Computed values

With r2SCAN, we obtain for substitutional Ti on W sites at the (114)[1-10] symmetric tilt grain boundary of C11b-WSi₂ (solute on the W site 2.5 Å away from the interface plane, boundary area of 0.82 nm² per solute atom) (remark: not checked against measurements) an energy of the segregated solute minus that of the solute on a substitutional site in bulk WSi₂ of -0.14 eV.

With r2SCAN, we obtain for Al-on-W substitution at the tetragonal-WSi₂(110)/3C-SiC(111) coincidence interface, Si-terminated on the SiC side (most open W site substituted (one solute per 0.71 nm²), 4:9 commensurate cells, misorientation 0.2°, SiC strains -1.7% and -2.5%) (remark: not checked against measurements; an idealized interface, with no sites tried inside the SiC) an energy of the segregated solute minus that of the solute on a substitutional site in bulk WSi₂ of -1.95 eV.

With RPBE, we obtain for aluminum on Si sites in the tetragonal WSi₂(110) / N-terminated TiN(111) coincidence interface (one solute atom per 0.71 nm², with TiN strained 1.2% and 0.4% to fit a 4:9 surface-cell match at 0.2° rotation) (remark: not checked against measurements; an idealized interface, with no sites tried inside the TiN) an impurity segregation energy at the most favourable site with respect to a substitutional lattice site in bulk WSi₂ (negative = exothermic) of -0.62 eV.